First-principles data

According to r2SCAN ΔSCF on HSE06 geometries, an O atom (bonded to 1 Si at 1.64 Å and 2 Hf at 2.00 to 2.35 Å; 3.4 Å from the defect's centre; at the interface) at an O vacancy (charge 0; 0.2 Å into the monoclinic HfO2 from the interface) in a stack of amorphous SiO2 with a monoclinic HfO2(001) overlayer (remark: atoms' shifts narrowly missed their lab check; one small model of the interface) has an O 1s binding energy shift with respect to the average peak position within the monoclinic HfO2 without the defect of 0.41 eV. According to PBEsol ΔSCF on r2SCAN+rVV10 geometries, an O atom (in C4H10AlO; bonded to C and Al, and to Al of the surface) of reacted AlMe2(OiPr) (split into C4H10AlO (on Al and O) and CH3 (on Al)) on bare (0001) surface of α-Al2O3 (coverage 0.73 per nm²) (remark: not checked against measurements; other products may be lower) has an O 1s core-level shift with respect to O bound to C and Al in gaseous dimethylaluminum isopropoxide of 0.73 eV. According to transition-state theory on rev-vdW-DF2//r2SCAN+rVV10, the reaction Ru(tmm)(CO)3 → Ru(tmm)(CO)2* + CO (Ru(tmm)(CO)3 = tricarbonyl(trimethylenemethane)ruthenium) at a full inhibitor layer of benzotriazole (bound by benzotriazole + NH2* → C6H4N3* + NH3; 3.4 per nm²) on amorphous Si3N4 surface with 4.3 NH2 nm⁻² and 4.3 NH nm⁻² (1.16 nm² cell, gas at 10 Pa) (remark: not checked against measurements; from a constrained structure, not a true saddle; its edge-sharing tetrahedra may be unusually reactive; one patch of a glass that a learned potential made; the slab has a lower form; with estimated vibrations) has an Arrhenius activation energy Ea with the adsorbed state as initial state, T = 250 °C of 3.73 eV, a log10(k/s⁻¹) from the adsorbed state at 250 °C of -22.5 and a log10 of the fraction of impinging molecules that react at 250 °C of -36.2. According to HSE06-D3(BJ)//r2SCAN+rVV10, the reaction I* + H* → HI(g) (recombinative desorption) at two bonded surface atoms (Si-I and Si-H) on H-terminated Si(110) except at the reaction site (1.25 nm² cell) (remark: r2SCAN+rVV10 missed its lab check on barriers; other bonds change too) has an Ea,rev (from adsorbed products) of 0.22 eV and an overall reaction barrier, maximum energy rise from any state to a subsequent state, including product desorption of 3.29 eV. At the rev-vdW-DF2 level, an antiparallel bilayer of ZrSe2 in AbC AcB stacking (under a vertical pressure of 1 GPa, sites lettered from the bottom, anions in capitals) (remark: not checked against measurements) shows a potential step ΔV (upper minus lower vacuum) of 98.7 mV, a rigid-layer shear (C) mode frequency of 16.3 cm⁻¹, an interlayer breathing frequency ωLB in the rigid-layer model of 39.2 cm⁻¹ and a difference in mean electrostatic potential at the atomic sites (upper layer minus lower) of 82.7 mV. According to PBEsol ΔSCF on r2SCAN+rVV10 geometries, a C atom (bonded to 3 H and C) of intact adsorbed EtCOOH on bare RuAl (110) substrate (coverage 1.00 per nm²) (remark: its lab check passed, but had no case like this) has a binding energy of the C 1s photoemission line (zero at the Fermi level, calibrated using one measured line) of 284.59 eV. At the r2SCAN+rVV10 level, P42/nmc tetragonal ZrO2 containing 6.25% cerium on the metal sites (clamped to the polar phase's (111) plane at -1% biaxial strain, in its own lowest orientation, one quasi-random Zr30Ce2O64 cell) (remark: this method missed its lab check) shows an εr^S (static, mean) of 48.0, a clamped static out-of-plane κ for a fourfold axis about 55° to the film normal of 59.8, a lowest principal clamped static permittivity ε^S of 19.5, a median principal value of the static relative permittivity tensor, constant strain of 46.6 and a greatest principal value of the static relative permittivity tensor at zero strain change of 78.0. According to rev-vdW-DF2, H-precovered Mo(110) (10.7 × 10¹⁴ H cm⁻²): H2* → 2 H* (1.12 nm² cell) (remark: this method missed its lab check on clean surfaces' barriers; it may split as it lands; the top lies below the separated reactants or products) has an activation energy (Ea) relative to the adsorbed reactant state of -0.02 eV.